[HSE06 on r2SCAN geometries] amorphous Ga-Zn oxide (Ga:Zn = 1:5), O vacancy (charge +1; the missing O was bonded to 4 Zn; nearest metals Zn at 1.8 Å, Zn at 2.3 Å, Zn at 2.5 Å, Zn at 2.7 Å and Zn at 3.1 Å) (remark: not checked against measurements; a learned potential made the glass; it may ionize in a larger cell; this form is never the stable one in HSE06): standard deviation of the whole ESR pattern from In, Ga and H hyperfine splittings = 4.1 mT, standard deviation of the whole ESR pattern from In, Ga and H hyperfine splittings (without the nucleus that adds most) = 2.3 mT, participation ratio of the spin (as a share of a cell of about 150 atoms) = 0.043
[LAK on r2SCAN geometries] a-In–Ga–Zn–O with cation ratio In:Ga:Zn = 5:1:3, O vacancy holding one H (charge 0; as H on metal; the missing O was bonded to 2 In, 1 Ga and 1 Zn; nearest metals Ga at 2.0 Å, In at 2.1 Å, In at 2.2 Å, Zn at 2.4 Å and In at 3.4 Å) (remark: not checked against measurements; a learned potential made the glass; this form is never the stable one in HSE06): standard deviation of the whole ESR pattern from In, Ga and H hyperfine splittings = 575.4 mT, standard deviation of the whole ESR pattern from In, Ga and H hyperfine splittings (without the nucleus that adds most) = 7.3 mT, participation ratio of the spin (as a share of a cell of about 170 atoms) = 0.035
[LAK on r2SCAN geometries] InGaZnO4 in the amorphous state, O vacancy (charge +1; the missing O was bonded to 2 Ga and 1 Zn; nearest metals Ga at 1.1 Å, Zn at 2.1 Å, Ga at 2.8 Å, Ga at 3.0 Å and Ga at 3.2 Å) (remark: not checked against measurements; a learned potential made the glass; this form is never the stable one in HSE06): standard deviation of the whole ESR pattern from In, Ga and H hyperfine splittings = 188.8 mT, standard deviation of the whole ESR pattern from In, Ga and H hyperfine splittings (without the nucleus that adds most) = 2.9 mT, participation ratio of the spin (as a share of a cell of about 170 atoms) = 0.023
[DFT-r2SCAN] a-In–Ga–Zn–O with cation ratio In:Ga:Zn = 5:1:6, O vacancy holding one H (charge 0; as H on metal; the missing O was bonded to 2 In and 2 Zn; nearest metals In at 1.8 Å, In at 2.0 Å, In at 2.5 Å, Zn at 2.5 Å and Zn at 2.8 Å) (remark: not checked against measurements; a learned potential made the glass; it may ionize in a larger cell; this form is never the stable one in HSE06): standard deviation of the whole ESR pattern from In, Ga and H hyperfine splittings = 285.9 mT, standard deviation of the whole ESR pattern from In, Ga and H hyperfine splittings (without the nucleus that adds most) = 82.0 mT, participation ratio of the spin (as a share of a cell of about 160 atoms) = 0.073
[HSE06 on r2SCAN geometries] amorphous In-Ga-Zn oxide (In:Ga:Zn = 2:3:1), O vacancy (charge +1; the missing O was bonded to 1 In and 2 Ga; nearest metals Ga at 1.7 Å, In at 2.1 Å, Ga at 2.3 Å, Ga at 3.2 Å and Ga at 3.7 Å) (remark: not checked against measurements; a learned potential made the glass; this form is never the stable one in HSE06): standard deviation of the whole ESR pattern from In, Ga and H hyperfine splittings = 112.4 mT, standard deviation of the whole ESR pattern from In, Ga and H hyperfine splittings (without the nucleus that adds most) = 40.5 mT, participation ratio of the spin (as a share of a cell of about 170 atoms) = 0.030
[LAK on r2SCAN geometries] a-In–Ga–Zn–O with cation ratio In:Ga:Zn = 2:1:3, O vacancy holding one H (charge 0; as H on metal; the missing O was bonded to 2 In, 1 Ga and 1 Zn; nearest metals Zn at 2.1 Å, In at 2.2 Å, In at 2.2 Å, Ga at 2.2 Å and Zn at 3.4 Å) (remark: not checked against measurements; a learned potential made the glass; this form is never the stable one in HSE06): standard deviation of the whole ESR pattern from In, Ga and H hyperfine splittings = 140.8 mT, standard deviation of the whole ESR pattern from In, Ga and H hyperfine splittings (without the nucleus that adds most) = 40.7 mT, participation ratio of the spin (as a share of a cell of about 160 atoms) = 0.058
[DFT-r2SCAN] a-In–Ga–Zn–O with cation ratio In:Ga:Zn = 1:3:2, O vacancy holding two H (charge +1; as two H on metals; the missing O was bonded to 1 In, 1 Ga and 2 Zn; nearest metals Ga at 1.7 Å, Zn at 1.9 Å, Zn at 2.3 Å, In at 2.8 Å and Zn at 3.5 Å) (remark: not checked against measurements; a learned potential made the glass; this form is never the stable one in HSE06): standard deviation of the whole ESR pattern from In, Ga and H hyperfine splittings = 19.9 mT, standard deviation of the whole ESR pattern from In, Ga and H hyperfine splittings (without the nucleus that adds most) = 3.7 mT, participation ratio of the spin (as a share of a cell of about 170 atoms) = 0.020
[DFT-r2SCAN] a-In–Ga–Zn–O with cation ratio In:Ga:Zn = 2:1:1, O vacancy (charge +1; the missing O was bonded to 3 In and 1 Zn; nearest metals In at 2.1 Å, Zn at 2.2 Å, In at 2.2 Å, In at 2.6 Å and Ga at 3.3 Å) (remark: not checked against measurements; a learned potential made the glass; it may ionize in a larger cell; this form is never the stable one in HSE06): standard deviation of the whole ESR pattern from In, Ga and H hyperfine splittings = 214.7 mT, standard deviation of the whole ESR pattern from In, Ga and H hyperfine splittings (without the nucleus that adds most) = 143.3 mT, participation ratio of the spin (as a share of a cell of about 170 atoms) = 0.117